Simulation summary

Within r2SCAN, neutral In on the Nb site in wolframite NbInO4 (24 atoms per supercell) is found to have a total spin magnetic moment of the cell of 2 μ_B and a maximum local spin moment of 0.623 μ_B.
Ag on the Sr site in CdSrF4 (R-3m) (1 out of 4) was studied in PBE, where its total spin magnetic moment of the cell equals 1 μ_B and its maximum local spin moment equals 0.557 μ_B.
Within PBE+D3(BJ), C on the As site (site 2 of 5) in Ga3In3PAs5 (P3m1) (20% C doping) (remark: doubtful) is found to have a total spin magnetic moment of the cell of 0.015 μ_B and a maximum local spin moment of 0.006 μ_B.
Within PBE, Nb on the W site (site 2 of 4) in ordered WSe1.25Te0.75 (P3m1) (1 out of 12) (remark: doubtful) is found to have a total spin magnetic moment of the cell of 0.456 μ_B and a maximum local spin moment of 0.101 μ_B.
Within PBE+D4, Te on the Cl site (next to 4 Br, 2 Cl, 4 Cs and 4 Rb) in ordered Cs0.5Rb0.5Cl0.75Br0.25 (Pmm2) (16.7% Te doping, +0.8% biaxial strain in the (100) plane ({110} in the parent tetragonal cell)) is found to have a total spin magnetic moment of the cell of 1 μ_B and a maximum local spin moment of 0.880 μ_B.
Bi on the Se site in BeCdSeTe (P3m1) (1 out of 9) was studied in PBEsol+D3(BJ) (remark: doubtful: the moment doesn't fit the electron count, so bands are partly filled on this k-mesh), where its total spin magnetic moment of the cell equals 0.749 μ_B and its maximum local spin moment equals 0.247 μ_B.
Fe on the Ni site in NiTeSe (P3m1) (1 out of 9) was studied in rev-vdW-DF2 (remark: doubtful), where its total spin magnetic moment of the cell equals 0.541 μ_B.
Neutral Ga on the vanadium site in VGaMg2P4 (I-4) (32 atoms per supercell) was studied in LDA, where its total spin magnetic moment of the cell equals 0.000 μ_B and its maximum local spin moment equals 0.000 μ_B.
A neutral Na vacancy (site 2 of 2) in Na3LiAl4O8 (C2) (32-atom cell) was studied in PBEsol, where its total spin magnetic moment of the cell equals 1 μ_B and its maximum local spin moment equals 0.113 μ_B.
Within PBEsol, a neutral Sb vacancy (site 1 of 2) in ordered InP0.5Sb0.5 (R3m) (32 atoms per supercell) (remark: doubtful: the moment doesn't fit the electron count, so bands are partly filled on this k-mesh) is found to have a total spin magnetic moment of the cell of 0.527 μ_B and a maximum local spin moment of 0.047 μ_B.
As on the Se site (site 3 of 3) in ordered In0.75Ga0.25Te0.25Se0.75 (P3m1) (8.33% As doping) was studied in PBE+D4 (remark: doubtful), where its total spin magnetic moment of the cell equals 0.159 μ_B and its maximum local spin moment equals 0.034 μ_B.
P substituting for Se in ZrSn2S5Se (P3m1) (1 in 4) was studied in r²SCAN+D3(BJ)-ATM (remark: doubtful: the moment doesn't fit the electron count, so bands are partly filled on this k-mesh), where its total spin magnetic moment of the cell equals 0.778 μ_B and its maximum local spin moment equals 0.243 μ_B.
Within WC, As on the Se site in a sheet of ordered InSe0.5S0.5 (1 out of 8) is found to have a total spin magnetic moment of the cell of 0.999 μ_B and a maximum local spin moment of 0.393 μ_B.
Ag on the Pt site in PtZrGe (F-43m) (1 out of 8) was studied in PBE (remark: doubtful), where its total spin magnetic moment of the cell equals 0.304 μ_B and its maximum local spin moment equals 0.016 μ_B.
P on the Te site (site 1 of 6) in a sheet of BiSb3Te6 (1 out of 12) was studied in PBE (remark: doubtful), where its total spin magnetic moment of the cell equals 0.167 μ_B and its maximum local spin moment equals 0.009 μ_B.
Within PBEsol, a neutral Mg vacancy in bridgmanite (MgSiO3) (Pnma) (40-atom cell) is found to have a total spin magnetic moment of the cell of 2 μ_B and a maximum local spin moment of 0.249 μ_B.
Within BLYP, Ge on the P site (next to 1 Ga and 3 In) in ordered In0.5Ga0.5P (R3m) (25% Ge doping) (remark: doubtful) is found to have a total spin magnetic moment of the cell of 0.166 μ_B and a maximum local spin moment of 0.062 μ_B.
Neutral Sn on the Se site in SnTiS3Se (P3m1) (24 atoms per supercell) was studied in PBE+D3(BJ) (remark: doubtful), where its total spin magnetic moment of the cell equals 0.273 μ_B and its maximum local spin moment equals 0.056 μ_B.
A neutral As vacancy (site 3 of 4) in ordered Ga0.2Al0.8P0.2As0.8 (R3m) (40 atoms per supercell) was studied in PBEsol (remark: doubtful: the moment doesn't fit the electron count, so bands are partly filled on this k-mesh), where its total spin magnetic moment of the cell equals 0.776 μ_B and its maximum local spin moment equals 0.049 μ_B.
A neutral Rb vacancy in TaKRb2O8 (I-42m) (24 atoms per supercell) was studied in r2SCAN, where its total spin magnetic moment of the cell equals 1 μ_B and its maximum local spin moment equals 0.110 μ_B.
I on the S site in ordered MoS0.5SeTe0.5 (P3m1) (1 out of 4) was studied in PBE+D3(BJ) (remark: doubtful), where its total spin magnetic moment of the cell equals 0.213 μ_B and its maximum local spin moment equals 0.051 μ_B.
A neutral Ni vacancy (site 2 of 2) in NiKPS4 (P42/mnm) (28 atoms per supercell) was studied in WC (remark: doubtful: the moment doesn't fit the electron count, so bands are partly filled on this k-mesh), where its total spin magnetic moment of the cell equals 1.333 μ_B and its maximum local spin moment equals 0.320 μ_B.
Within revPBE, Nb on the Hf site (site 2 of 2) in ordered HfGe0.5Si0.5O4 (I-4) (1 out of 4) is found to have a total spin magnetic moment of the cell of 1 μ_B and a maximum local spin moment of 0.753 μ_B.
A neutral Bi vacancy in Bi2O2S (I4/mmm) (25 atoms per supercell) was studied in r2SCAN, where its total spin magnetic moment of the cell equals 2.999 μ_B and its maximum local spin moment equals 0.319 μ_B.
Within PBEsol, Si on the Sb site in Fe4LaSb12 (Im-3) (8.33% Si doping) is found to have a total spin magnetic moment of the cell of 1.918 μ_B and a maximum local spin moment of 0.673 μ_B.
Within PBE, B on the Ge site (site 2 of 2) in ordered Mg0.5Zn0.5GeO3 (R3) (1 out of 8) is found to have a total spin magnetic moment of the cell of 1 μ_B and a maximum local spin moment of 0.252 μ_B.
Within mBJ, Zn substituting for Al in TlAlF4 (I4/mcm) (1 in 4) is found to have a total spin magnetic moment of the cell of 1 μ_B and a maximum local spin moment of 0.127 μ_B.
A neutral Si vacancy (site 6 of 9) in ordered Sn0.1Si0.9 (Cm) (30 atoms per supercell) was studied in PBE (remark: doubtful: the moment doesn't fit the electron count, so bands are partly filled on this k-mesh), where its total spin magnetic moment of the cell equals 0.654 μ_B and its maximum local spin moment equals 0.068 μ_B.
Mn on the Zn site in ordered Mg0.5Zn0.5O (Pmn21) (1 out of 8) was studied in PBEsol, where its total spin magnetic moment of the cell equals 5.001 μ_B and its maximum local spin moment equals 4.304 μ_B.
A neutral Hf vacancy in rutile HfO2 (24 atoms per supercell) was studied in PBE, where its total spin magnetic moment of the cell equals 3.992 μ_B and its maximum local spin moment equals 0.568 μ_B.
Within PBEsol, Co on the Fe site in NbFeO4 (F222) (1 out of 6) is found to have a total spin magnetic moment of the cell of 1 μ_B and a maximum local spin moment of 3.660 μ_B.
Within PBE0, Ta on the Ru site in Ru2LaKO6 (Amm2) (1 out of 6) (remark: doubtful) is found to have a total spin magnetic moment of the cell of 1 μ_B.